Simulation summary

Q: What does r2SCAN+rVV10 give for Sn3HfS3Se5 [P3m1, #156] ((0001) in-plane biaxial strain of -1%)?
A: The strong-absorption onset (α = 10 μm⁻¹) is 2.143 eV, the reflectivity at 589 nm is 32.99 %, the real part of the complex refractive index at 589 nm is 3.647, the extinction coefficient κ (λ = 589 nm) is 0.420, the real part of the complex refractive index at 193 nm is 2.218 and the extinction coefficient κ (λ = 193 nm) is 2.454.

Q: What does DFT (PBEsol) give for 8H-SiC [P6_3mc, #186] (strained +1.8% in shear between [11-20] and [1-100])?
A: The strong-absorption onset (α = 10 μm⁻¹) is 4.467 eV, the reflectivity at 589 nm is 22.91 %, the real part of the complex refractive index at 589 nm is 2.836, the extinction coefficient κ (λ = 589 nm) is 0.000, the real part of the complex refractive index at 193 nm is 3.913 and the extinction coefficient κ (λ = 193 nm) is 2.065.
When unstrained SiC (α, 6H, P63mc) is measured, the refractive index is 2.67.

Q: What does hybrid DFT (HSE06) give for AgVO3 (silver vanadium oxide) [C2/m, #12]?
A: The strong-absorption onset (α = 10 μm⁻¹) is 3.505 eV, the reflectivity at 589 nm is 16.48 %, the real part of the complex refractive index at 589 nm is 2.367, the extinction coefficient κ (λ = 589 nm) is 0.000, the real part of the complex refractive index at 193 nm is 2.092 and the extinction coefficient κ (λ = 193 nm) is 1.030.

Task: estimate the hybrid DFT (HSE06) result for Ca2Ga2O5 [Ima2].
Answer: strong-absorption onset (α = 10 μm⁻¹) 5.521 eV, reflectivity at 589 nm 8.853 %, real part of the complex refractive index at 589 nm 1.847, extinction coefficient κ (λ = 589 nm) 0.000, real part of the complex refractive index at 193 nm 2.150 and extinction coefficient κ (λ = 193 nm) 0.253

Q: What does mBJ give for ordered Sn0.75Ge0.25Te [P2/c, #13] (ε = +3% along [001], all other strain components zero)?
A: The strong-absorption onset (α = 10 μm⁻¹) is 0.953 eV, the reflectivity at 589 nm is 67.21 %, the real part of the complex refractive index at 589 nm is 3.759, the extinction coefficient κ (λ = 589 nm) is 4.817, the real part of the complex refractive index at 193 nm is 1.379 and the extinction coefficient κ (λ = 193 nm) is 1.619.

Q: What does TASK give for Ga5H9 (gallium hydride) [I4mm, #107] (at p = 2 GPa)?
A: The strong-absorption onset (α = 10 μm⁻¹) is 3.397 eV, the reflectivity at 589 nm is 13.97 %, the real part of the complex refractive index at 589 nm is 2.194, the extinction coefficient κ (λ = 589 nm) is 0.000, the real part of the complex refractive index at 193 nm is 1.954 and the extinction coefficient κ (λ = 193 nm) is 1.091.

Q: What does hybrid DFT (HSE06) give for AuGa2PSe2 [I-4m2]?
A: The strong-absorption onset (α = 10 μm⁻¹) is 1.854 eV, the reflectivity at 589 nm is 29.52 %, the real part of the complex refractive index at 589 nm is 3.214, the extinction coefficient κ (λ = 589 nm) is 0.694, the real part of the complex refractive index at 193 nm is 2.317 and the extinction coefficient κ (λ = 193 nm) is 1.923.

Q: What does DFT (r2SCAN) give for GaAlSTeSe [P1, #1] ((100) in-plane biaxial strain of -0.5%)?
A: The strong-absorption onset (α = 10 μm⁻¹) is 2.907 eV, the reflectivity at 589 nm is 23.30 %, the real part of the complex refractive index at 589 nm is 2.867, the extinction coefficient κ (λ = 589 nm) is 0.000, the real part of the complex refractive index at 193 nm is 1.993 and the extinction coefficient κ (λ = 193 nm) is 2.194.

Task: estimate the PBE0 result for ScGa2AlN4 [Pmm2].
Answer: strong-absorption onset (α = 10 μm⁻¹) 5.265 eV, reflectivity at 589 nm 14.39 %, real part of the complex refractive index at 589 nm 2.223, extinction coefficient κ (λ = 589 nm) 0.000, real part of the complex refractive index at 193 nm 3.259 and extinction coefficient κ (λ = 193 nm) 0.760

Task: estimate the DFT (PBEsol) result for SnPbMg2Se2Te2 [P3m1, #156] ((0001) in-plane biaxial strain of -3%).
Answer: strong-absorption onset (α = 10 μm⁻¹) 1.972 eV, reflectivity at 589 nm 39.58 %, real part of the complex refractive index at 589 nm 4.277, extinction coefficient κ (λ = 589 nm) 0.684, real part of the complex refractive index at 193 nm 1.353 and extinction coefficient κ (λ = 193 nm) 1.964

Q: What does HSE06+D3 give for InGaCl6 [C2]?
A: The strong-absorption onset (α = 10 μm⁻¹) is 5.640 eV, the reflectivity at 589 nm is 8.441 %, the real part of the complex refractive index at 589 nm is 1.819, the extinction coefficient κ (λ = 589 nm) is 0.000, the real part of the complex refractive index at 193 nm is 2.091 and the extinction coefficient κ (λ = 193 nm) is 0.516.

Task: estimate the DFT (r2SCAN) result for ZnSc2SnO6 (zinc scandium tin oxide) [R3, #146] (same cell size and shape as ZnIn2SnO6).
Answer: strong-absorption onset (α = 10 μm⁻¹) 4.518 eV, reflectivity at 589 nm 12.91 %, real part of the complex refractive index at 589 nm 2.122, extinction coefficient κ (λ = 589 nm) 0.000, real part of the complex refractive index at 193 nm 2.299 and extinction coefficient κ (λ = 193 nm) 1.280